First-principles data

Crystal & Space group & Case & Method & Mean density of states in a window of roughly ±0.4 eV centred on E_F [states/eV per atom] \\
\hline
Hf2Ta2C3N & Pmmm, #47 & neutral Hf monovacancy (next to 4 C and 2 N), 32-atom supercell & HSE06 & 0.152 \\